Simulation summary

NiAl (space group Pm-3m), Br migration by the interstitial mechanism
functional: RPBE on rescaled r²SCAN geometries
remark: not checked against measurements; the small cell strains the interstitial, raising its energy; the small cell strains the saddle, raising its energy
migration energy for three-dimensional diffusion excluding zero-point energy: 0.34 eV
ZPE-corrected 3D migration barrier (ZPE from r2SCAN): 0.33 eV